Computed values

crystal & case & theory & remark & result \\
\hline
two-layer slab of CdI2-type CaBr2 stacked parallel as AbC BcA & registry given bottom first, anions in caps & HSE06-D3(BJ) on r2SCAN+rVV10 geometries & not checked against measurements; sensitive to the layer spacing, which this method didn't relax & total energy relative to the AbC AbC-stacked bilayer -1.12 meV per unit cell \\
a parallel bilayer of CdI2-type ZnBr2 on SnS2 with its upper layer shifted 5/6 of the cell's long diagonal from AbC CaB stacking & sites lettered from the bottom, anions in capitals, strained to a common lattice, AbC AbC is at 1/3 & r2SCAN+rVV10 & not checked against measurements & total energy relative to the AbC AbC-stacked bilayer 38.56 meV per unit cell; vdW gap d_vdW (atomic plane to atomic plane) 3.563 Å; electrostatic potential of the top vacuum region relative to the bottom one 41.5 mV \\
HfSSe-over-SnS2 heterostructure (S-Hf-Se upward) with a top-layer displacement of 5/6 along the long cell diagonal relative to AbC CaB stacking & bottom-up stacking notation with anions in capitals, lattice-matched by strain, the AbC AbC registry lies at 1/3 & r2SCAN+rVV10 & not checked against measurements & total energy relative to the AbC AbC-stacked bilayer 49.30 meV per unit cell; vdW gap d_vdW (atomic plane to atomic plane) 3.427 Å; electrostatic potential of the top vacuum region relative to the bottom one -74.5 mV \\
a parallel bilayer of CdCl2 midway between AbC AbC and AbC BcA stacking & sites lettered from the bottom, anions in capitals & HSE06-D3(BJ) on r2SCAN+rVV10 geometries & not checked against measurements; sensitive to the layer spacing, which this method didn't relax & total energy relative to the AbC AbC-stacked bilayer 14.82 meV per unit cell \\